Calculated properties

At the PBEsol level, Ga/F co-doped ZrO2 (antipolar o-phase, Pbca, 12.5% Ga on cation sites, 6.25% F on anion sites) (relaxed lattice parameters and positions (zero stress), one Zr28Ga4O60F4 SQS, no configurational averaging) (remark: not checked against measurements) shows a shortest pseudocubic lattice parameter of 5.012 Å, a pseudocubic lattice parameter bpc, with apc ≤ bpc ≤ cpc of 5.067 Å and a longest pseudocubic axis of 5.234 Å.
At the PBEsol level, non-polar orthorhombic (Pbcn) HfO2 (clamped to the polar phase's (111) plane at +3% biaxial strain, in its own lowest orientation) (remark: not checked against measurements) shows a shortest pseudocubic lattice parameter of 5.003 Å, a pseudocubic lattice parameter bpc, with apc ≤ bpc ≤ cpc of 5.201 Å and a longest pseudocubic axis of 5.572 Å.
According to LDA, cation-anion co-doped m-Hf0.5Zr0.5O2 (P21/c), Nb on 6.25% of cation sites, N on 3.12% of anion sites (relaxed lattice parameters and positions (zero stress), one Hf15Zr15Nb2O62N2 SQS, no configurational averaging) (remark: not checked against measurements) has a shortest pseudocubic lattice parameter of 5.063 Å, a pseudocubic lattice parameter bpc, with apc ≤ bpc ≤ cpc of 5.146 Å and a longest pseudocubic axis of 5.236 Å.
According to r²SCAN+rVV10, antipolar orthorhombic (Pbca) ZrO2 with Ce on 6.25% of the cation sites (clamped to the polar phase's (001) plane at 0% biaxial strain, in its own lowest orientation, one quasi-random Zr30Ce2O64 cell) (remark: not checked against measurements) has a shortest pseudocubic lattice parameter of 5.064 Å, a pseudocubic lattice parameter bpc, with apc ≤ bpc ≤ cpc of 5.088 Å and a longest pseudocubic axis of 5.289 Å.
At the PBEsol level, tetragonal (P42/nmc) ZrO2 with Al on 9.38% of the cation sites and V on 9.38% of the cation sites (stress-free, one quasi-random Zr26Al3V3O64 cell) (remark: not checked against measurements; the tetragonal cell is distorted, and is tetragonal only on average) shows a shortest pseudocubic lattice parameter of 5.013 Å, a pseudocubic lattice parameter bpc, with apc ≤ bpc ≤ cpc of 5.015 Å and a longest pseudocubic axis of 5.236 Å.
At the r²SCAN+rVV10 level, antipolar orthorhombic (Pbca) ZrO2 with Y on 3.12% of the cation sites and Ta on 3.12% of the cation sites (stress-free, one quasi-random Zr30YTaO64 cell) (remark: not checked against measurements) shows a shortest pseudocubic lattice parameter of 5.036 Å, a pseudocubic lattice parameter bpc, with apc ≤ bpc ≤ cpc of 5.087 Å and a longest pseudocubic axis of 5.261 Å.
At the r²SCAN+rVV10 level, La/V co-doped tetragonal ZrO2 (P42/nmc) with 6.25% La and 6.25% V on the cation sites (relaxed lattice parameters and positions (zero stress), one Zr28La2V2O64 SQS, no configurational averaging) (remark: not checked against measurements) shows a shortest pseudocubic lattice parameter of 5.112 Å, a pseudocubic lattice parameter bpc, with apc ≤ bpc ≤ cpc of 5.145 Å and a longest pseudocubic axis of 5.222 Å.
At the PBEsol level, Al/Ta co-doped tetragonal Hf0.5Zr0.5O2 (P42/nmc) with 12.5% Al and 12.5% Ta on the cation sites (relaxed lattice parameters and positions (zero stress), one Hf12Zr12Al4Ta4O64 SQS, no configurational averaging) (remark: not checked against measurements; the tetragonal cell is distorted, and is tetragonal only on average) shows a shortest pseudocubic lattice parameter of 5.012 Å, a pseudocubic lattice parameter bpc, with apc ≤ bpc ≤ cpc of 5.045 Å and a longest pseudocubic axis of 5.218 Å.
According to PBEsol, the antipolar Pbca phase of ZrO2 with La and Nb substituted on 6.25% and 6.25% of the cation sites, respectively (relaxed lattice parameters and positions (zero stress), one Zr28La2Nb2O64 SQS, no configurational averaging) (remark: not checked against measurements) has a shortest pseudocubic lattice parameter of 5.058 Å, a pseudocubic lattice parameter bpc, with apc ≤ bpc ≤ cpc of 5.103 Å and a longest pseudocubic axis of 5.262 Å.
At the r2SCAN level, Hf0.5Zr0.5O2 + 6.25 at.% Ga (cation basis), orthorhombic Pbca, antipolar, with 1.56% of O sites empty to balance the dopant charge (film constrained in plane to the (001) net of the polar phase, biaxially strained by +3%, own lowest-energy orientation, alloy modeled by one Hf15Zr15Ga2O63 SQS) (remark: not checked against measurements) shows a shortest pseudocubic lattice parameter of 4.898 Å, a pseudocubic lattice parameter bpc, with apc ≤ bpc ≤ cpc of 5.189 Å and a longest pseudocubic axis of 5.422 Å.
According to LDA, Sr-doped polar orthorhombic ZrO2 (Pca2₁) with Sr on 3.12% of cation sites and charge-compensating vacancies on 1.56% of O sites (film constrained in plane to the (001) net of the polar phase, biaxially strained by -1%, own lowest-energy orientation, alloy modeled by one Zr31SrO63 SQS) (remark: not checked against measurements) has a shortest pseudocubic lattice parameter of 4.971 Å, a pseudocubic lattice parameter bpc, with apc ≤ bpc ≤ cpc of 5.090 Å and a longest pseudocubic axis of 5.170 Å.
At the r²SCAN+rVV10 level, tetragonal (P42/nmc) Hf0.5Zr0.5O2 with Ce on 6.25% of the cation sites (clamped to the polar phase's (111) plane at +3% biaxial strain, in its own lowest orientation, one quasi-random Hf15Zr15Ce2O64 cell) (remark: not checked against measurements; the tetragonal cell is distorted, and is tetragonal only on average) shows a shortest pseudocubic lattice parameter of 5.124 Å, a pseudocubic lattice parameter bpc, with apc ≤ bpc ≤ cpc of 5.157 Å and a longest pseudocubic axis of 5.264 Å.
According to r²SCAN+rVV10, Hf0.5Zr0.5O2 + 6.25 at.% Al (cation basis), orthorhombic Pbca, antipolar, with 1.56% of O sites empty to balance the dopant charge (film constrained in plane to the (111) net of the polar phase, biaxially strained by +3%, own lowest-energy orientation, alloy modeled by one Hf15Zr15Al2O63 SQS) (remark: not checked against measurements) has a shortest pseudocubic lattice parameter of 5.068 Å, a pseudocubic lattice parameter bpc, with apc ≤ bpc ≤ cpc of 5.113 Å and a longest pseudocubic axis of 5.272 Å.
At the PBEsol level, antipolar orthorhombic (Pbca) Hf0.5Zr0.5O2 with Y on 6.25% of the cation sites, compensating vacancies on 1.56% of the O sites and uncompensated vacancies on 3.12% of the O sites (stress-free, one quasi-random Hf15Zr15Y2O61 cell) (remark: not checked against measurements) shows a shortest pseudocubic lattice parameter of 5.028 Å, a pseudocubic lattice parameter bpc, with apc ≤ bpc ≤ cpc of 5.062 Å and a longest pseudocubic axis of 5.242 Å.
According to r²SCAN+rVV10, P21/c ZrO2 with 6.25% of the cations replaced by Y and 6.25% by Nb (film constrained in plane to the (001) net of the polar phase, biaxially strained by +2%, own lowest-energy orientation, alloy modeled by one Zr28Y2Nb2O64 SQS) (remark: not checked against measurements) has a shortest pseudocubic lattice parameter of 5.159 Å, a pseudocubic lattice parameter bpc, with apc ≤ bpc ≤ cpc of 5.170 Å and a longest pseudocubic axis of 5.381 Å.
According to PBEsol, the nonpolar orthorhombic Pbcn polymorph of HfO2 at an Ce cation fraction of 6.25% (film constrained in plane to the (001) net of the polar phase, biaxially strained by -1%, own lowest-energy orientation, alloy modeled by one Hf30Ce2O64 SQS) (remark: not checked against measurements) has a shortest pseudocubic lattice parameter of 4.995 Å, a pseudocubic lattice parameter bpc, with apc ≤ bpc ≤ cpc of 5.195 Å and a longest pseudocubic axis of 5.672 Å.